{"compound": "α-cristobalite SiO2(101) with 4.9 single silanols per nm²", "system": "band of the Hf-O stretch of OH bonded to Hf (the higher in wavenumber of 2 such; one mode per cell) at the reacting site before the step Hf-O-H* + SiMe3(NMe2) → Hf-O-SiMe3* + HNMe2 (earlier: HfCl4 binds at O-H and loses Cl as HCl, then H2O replaces the grafted group's Cl with OH, releasing HCl (three times)), 1.6 nm² cell", "method": "rev-vdW-DF2", "mean length of the bonds involved in the stretch [Å]": 1.928}